DFT results

reaction Si(CH3)2(N(CH3)2)* → N(CH3)2* + Si(CH3)2* on W(110) | r2SCAN+rVV10//rev-vdW-DF2 (remark: the same calculation in rev-vdW-DF2 missed its lab check) | energy barrier for the surface reaction from the adsorbed initial state 0.73 eV
low-density amorphous InGaZnO4 (5.24 g/cm³), O atom (bonded to 2 In and 2 Zn at 1.91 to 2.22 Å), defect-free, quenched sample 4 | HSE06 on r2SCAN geometries (remark: such values missed their lab check; a learned potential made the glass) | electric quadrupole coupling constant C_Q of the O-17 nucleus 2.93 MHz
cubic AlSb (space group F-43m), non-dissociated screw dislocation, Burgers vector 1/2⟨110⟩, line along ⟨110⟩, core structure: glide set, reconstructed with a double period, dipole array with cores 21 Å apart | HSE06 on r2SCAN geometries (remark: not checked against measurements) | dislocation energy per unit length, including core and elastic contributions 0.667 eV/Å
Al(CH3)2Cp adsorbed on Al/Ni-terminated NiAl(110) | detailed balance with unit sticking on rev-vdW-DF2 (remark: this method missed its lab check on binding energies) | log10(k_d/s⁻¹) for desorption at 200 °C 6.0 | log10(k_d/s⁻¹) for desorption at 300 °C 8.3 | log10(k_d/s⁻¹) for desorption at 400 °C 9.8
SiMe3(OMe) adsorbed on TiN(111), with a full layer of NH in the places of the next N, coverage 1.08 per nm², intact | r2SCAN+rVV10 (remark: not checked against measurements; an idealized termination) | adsorption energy, negative when adsorption is favourable -0.54 eV
amorphous oxide with a metal composition of In:Ga:Zn = 2:2:1, Ga atom (bonded to 4 O; 2.99 Å from the defect) at interstitial H (charge -1; as a hydroxyl; nearest metals Zn at 2.5 Å, Ga at 2.5 Å, In at 2.7 Å, Ga at 2.8 Å and Ga at 2.8 Å) | r2SCAN (remark: such values missed their lab check; a learned potential made the glass; metals trap two of the electrons, and in HSE06 such forms are almost never as stable as charge +1) | ⁷¹Ga C_Q -13.0 MHz | EFG asymmetry parameter η 0.37
Si0.5Ge0.5(100)-(2×1):H (one H per dimer atom), etch step (*Ge)2(*GeH)SiH + H2O(g) → (*Ge)(*GeH)SiH(OH) + *GeH (H2O breaking the Si-Ge back bond), at the Si that starts bonded to H at 1.49, Ge at 2.38, Ge at 2.39 and Ge at 2.45 Å, whose 2.39 Å bond breaks, 1.22 nm² cell | HSE06-D3(BJ)//r2SCAN+rVV10 with a ωB97M-V cluster correction (remark: r2SCAN+rVV10 missed its lab check on barriers; one random arrangement of the alloy) | forward barrier from the adsorbed state 1.52 eV | E_TS (relative to separated reactants) 1.28 eV | E_a (reverse) 1.33 eV | overall E_a (max. rise from any state to a later state) 1.52 eV
adsorbate-free Ir (111) facet, Cl atom (bonded to Si, and to Ir of the surface; Cl-Si 2.18 Å, Cl-surface Ir 2.49 Å) of intact adsorbed SiHCl3, coverage 0.98 per nm² | RPBE ΔSCF on r2SCAN+rVV10 geometries (remark: its lab check passed, but had no case like this; partly dissociated, with a bond stretched by over 18%; at best metastable, as a reacted form is lower) | Cl 2p3/2 core-electron binding energy (CEBE) from E_F on a scale anchored to one measured line 198.97 eV
HI* → H* + I* on Al/Ir-terminated IrAl(110) | optB88-vdW//rev-vdW-DF2 (remark: the same calculation in rev-vdW-DF2 missed its lab check; the saddle is mainly another motion than the bond's breaking) | energy barrier for the surface reaction from the adsorbed initial state 0.01 eV | saddle-point energy with respect to the gaseous reactant -0.57 eV
vacancy of S beside a vacancy of S across the layer in free-standing monolayer 2H-WS2 | HSE06 | q at E_F = E_VBM + E_g/2 0.00 e | maximum stable defect charge q_max 0.00 e | lowest stable charge state -1 e
a-InGaO (In:Ga = 3:1), O atom (bonded to 1 In and 2 Ga; 2.63 Å from the defect) at an O vacancy (charge 0; the missing O was bonded to 1 In and 2 Ga; nearest metals Ga at 1.5 Å, In at 1.9 Å, Ga at 2.4 Å, Ga at 2.7 Å and Ga at 3.5 Å) | HSE06 on r2SCAN geometries (remark: such values missed their lab check; a learned potential made the glass) | electric quadrupole coupling constant C_Q of the O-17 nucleus 5.29 MHz
pristine (10-10) face of GaN, ordered monolayer of the thiol C12H26S (R-SH → RS* + H*, R = dodecyl, H* on a surface anion), 3.04 molecules per nm², 1 per cell | optB88-vdW on rev-vdW-DF2 geometries (remark: not checked against measurements) | average reaction energy per adsorbate (uncoated surface and gas as reference, negative = favourable) -4.10 eV
SiCl3N(C(CH3)(NCH3))(CH3)* → SiCl2N(C(CH3)(NCH3))(CH3)* + Cl* on the Si-terminated CoSi2(111) surface | harmonic transition-state theory on optB88-vdW//rev-vdW-DF2 (remark: the same calculation in rev-vdW-DF2 missed its lab check on barriers; the saddle is mainly another motion than the bond's breaking) | log10 of the reverse reaction rate per site in s⁻¹ at unit coverages and 300 °C -7.0 | log10 of the fraction of gas-phase collisions with the surface that lead to reaction at 300 °C -8.0
bare (0001) surface of α-Al2O3, ordered monolayer of the thiol C11H22S (R-SH → RS* + H*, R = undec-10-enyl, H* on a surface anion), 3.41 molecules per nm², 2 per cell | rev-vdW-DF2 (remark: this kind of calculation missed its lab check) | z_max(molecules) − z_max(uncoated surface), excluding H atoms 11.3 Å
Hf(OiPr)4 adsorbed on α-cristobalite SiO2(101) with 4.9 single silanols per nm², coverage 0.61 per nm², reacted: HfC12H29O4 (with H from the surface, on O) | ωB97M-V//r2SCAN+rVV10 (remark: the same calculation in r2SCAN+rVV10 missed its lab check; counts from the monomer, though the vapour can be largely dimers; other products may be lower) | reactive adsorption energy from the gas (negative if exothermic) -2.43 eV
fluorinated m-HfO2(001) (7.6 bridging F nm⁻²) after exchange of 1.9 O nm⁻² for 2 F apiece, 1.05 nm² cell | r2SCAN+rVV10 (remark: the starting surface has a lower form) | number of cleaved back bonds in the supercell 0.0
gas-phase reaction TaF2 → TaF + F | a collision-limit estimate on ωB97M(2)//PBE0-D3(BJ) (remark: not checked against measurements; a ground state's spin is unsure; spin-orbit coupling is treated only roughly) | log10 of the upper-bound first-order rate constant (s⁻¹) in the high-pressure limit at 200 °C -56.4 | log10 of the upper-bound first-order rate constant (s⁻¹) in the high-pressure limit at 300 °C -43.7 | log10 of the upper-bound first-order rate constant (s⁻¹) in the high-pressure limit at 400 °C -34.9
the reaction TiF4* + Si* → TiF3* + SiF* on Si-terminated C54-TiSi2(111) | r2SCAN+rVV10//rev-vdW-DF2 (remark: this method puts whole depositions too far uphill; the surface itself rearranges) | reaction energy at infinite separation of the adsorbed species -0.29 eV
an isolated pair of neutral Pd and Ir atoms, lowest electronic state found, relative to the separate atoms | scalar-relativistic ωB97M-V (remark: not checked against measurements) | pair interaction energy at an interatomic distance of 0.4 Å 7933.2 eV | pair interaction energy at an interatomic distance of 0.45 Å 5493.2 eV | pair interaction energy at an interatomic distance of 0.5 Å 3904.2 eV | pair interaction energy at an interatomic distance of 0.6 Å 2126.3 eV | pair interaction energy at an interatomic distance of 0.7 Å 1218.8 eV | pair interaction energy at an interatomic distance of 0.8 Å 708.4 eV
complex of a regular Si–Si bond and added H close to the Si(001)–SiO2 interface (structural model 2), 1.9 Å into the Si from interface 1 | r2SCAN (remark: one site in one model; shallow levels aren't counted; the passivant doesn't stay bonded at the defect; the defect moves or rebonds away from this site; includes a wider rearrangement of the stack) | thermodynamically stable charge state with the Fermi level at the Si valence band maximum 1 e | equilibrium defect charge for the Fermi level at E_C of Si -1 e
dissociative electron attachment to gas-phase Hf(O)H2 yielding H⁻ and Hf(O)H | PBE0-D3(BJ)//ωB97X-D3(BJ) (remark: not checked against measurements) | 0 K thermochemical limit for the reaction 2.28 eV
hexagonal PbNbS2 (space group P6_3/mmc), r2SCAN structure | PBEsol | mean Fermi velocity v_F 8.55 ×10⁵ m/s
gas-phase dissociative electron attachment e⁻ + SiH2(NMe2)2 → SiH2(NMe2) + NMe2⁻ | r2SCAN-D4//ωB97X-D3(BJ) (remark: not checked against measurements) | 0 K thermochemical limit for the reaction 3.18 eV
amorphous oxide with a metal composition of In:Ga:Zn = 1:3:2, Ga atom (bonded to 4 O; 3.69 Å from the defect) at interstitial H (charge -1; as H on metal; nearest metals Zn at 1.6 Å, In at 2.1 Å, Ga at 2.4 Å, Ga at 3.1 Å and Ga at 3.2 Å) | HSE06 on r2SCAN geometries (remark: such values missed their lab check; a learned potential made the glass; usually not the lowest form at this charge; includes a lasting rearrangement of the glass) | ⁷¹Ga C_Q -16.2 MHz